At the CAM-B3LYP level, Ga2AlRb3O6 (C2/m, No. 12) shows a volume per atom of 12.8 Å³ per atom. According to OFR2, As3O4I (P4/mmm, No. 123) has a volume per atom of 14.6 Å³ per atom. According to rVV10, YSmO2Br2 (Imma, No. 74) has a volume per atom of 20.8 Å³ per atom. According to BLYP, TlAgGeH6 (P312, No. 149) has a volume per atom of 14.5 Å³ per atom. According to PBEsol, InSc3O (Pm-3m, No. 221) has a volume per atom of 17.0 Å³ per atom. According to r2SCAN+D3(BJ), Al2GaIn2N5 (I-4m2, No. 119) has a volume per atom of 12.4 Å³ per atom. At the MACE-MPA-0 (machine-learned potential) level, CdZnTe2 (R3m) shows a volume per atom of 33.2 Å³ per atom. At the LDA level, Mg3GeC2N6 (C2/m, No. 12) shows a volume per atom of 11.2 Å³ per atom. At the r2SCAN level, Ba2Zn2SnAs (P-6m2) shows a volume per atom of 29.4 Å³ per atom. According to vdW-DF3-opt2, CuPd2Ti (I4/mmm, No. 139) has a volume per atom of 14.1 Å³ per atom. At the vdW-DF3-opt2 level, PtCaCN (P4/nmm, No. 129) shows a volume per atom of 13.1 Å³ per atom. According to HSE06, AlCu2Ba (R-3m, No. 166) has a volume per atom of 23.6 Å³ per atom. At the PBEsol level, Bi2ZnSr2 (Cmc2_1, No. 36) shows a volume per atom of 32.7 Å³ per atom. According to HSE06, Mg2CaNAs (P4/mmm, No. 123) has a volume per atom of 17.0 Å³ per atom. At the TM level, TiMnRhSn (F-43m) shows a volume per atom of 14.6 Å³ per atom. According to LDA, Ta2Si (I4/mcm, No. 140) has a volume per atom of 15.5 Å³ per atom.